SiMe3(NEt2) adsorbed on α-cristobalite SiO2(101) with 2.4 OSiMe3 and 2.4 OH per nm², coverage 0.61 per nm², intact; r2SCAN+rVV10 (remark: one of several forms of this termination); shortest nonbonded N···H distance between adsorbate N and surface H 2.42 Å